DFT results

(201)-oriented PtSi surface (Pnma, no. 62), outer planes as cut: Pt/Si/Pt/Si at depths of 0.0/0.1/0.3/0.6 Å, axes: 5.7 × 3.6 × 6.0 Å
functional: r2SCAN+rVV10//rev-vdW-DF2
remark: not checked against measurements
surface energy γ: 1.8 J/m^2

fluorinated (-111)-oriented slab of monoclinic ZrO2 with 18.0 × 10¹⁴ fluorine atoms per cm², reaction Zr(CH3)2* + F* + CH4(g) → Zr(CH3)3* + HF(g) at a top Zr atom (originally bonded to already come out onto the surface, 6.4 Å from its site, and has 6 F), on a reconstructed surface, cell area 1.33 nm²
functional: r2SCAN+rVV10
remark: not checked against measurements; includes a rearrangement of the surface; the surface has many rebuilt forms, and lower ones may exist; the surface is metastable, as it has a lower form
reaction energy of the ligand's uptake: 2.73 eV

gas-phase reaction between Ta(CH3)3Cl2 and SiH2 yielding the insertion product Ta(SiH2CH3)(CH3)2Cl2
functional: ωB97X-D3(BJ)
r(Ta···C) in the product (cleaved bond): 3.88 Å
residual Ta···C Mayer bond order in the product after cleavage of that bond: 0.00
d(Ta–Si) of the new bond in the product: 2.62 Å
Mayer bond order of the new Ta-Si bond in the product: 0.99
d(Si–C) of the new bond in the product: 1.88 Å
Mayer bond order of the new Si-C bond in the product: 1.11

Si4O5N2 (amorphous), reaction Si-O + HF → Si-F + H-O of one molecule with one Si-O bond, after reaction at a typical 1.62 Å bond between the Si under attack (4 O neighbors) and the leaving O (2 Si neighbors, bond angle 131°)
functional: r2SCAN+rVV10
remark: a learned potential made the glass
Bader atomic charge Q of the attacked silicon centre: 3.29 e
Bader charge on the leaving O atom: -1.50 e
Bader charge of the fluorine from the molecule: -0.84 e
transferred-H Bader charge: 0.68 e